First-principles data

[PBE0] Na2Ba2BiSb [P-4m2] (remark: without LO-TO splitting): top optical phonon = 147 cm⁻¹